DFT results

- Cu4GeSiO8 (I-4): MACE-MPA-0 (machine-learned potential) B0 111 GPa
- GeSi5N8 (Pm), +1.6% biaxial strain in the (001) plane: PET-OMat-S (machine-learned potential) E_strain 7.218 meV atom⁻¹, average in-plane normal stress (+ tensile, − compressive) 6.498 GPa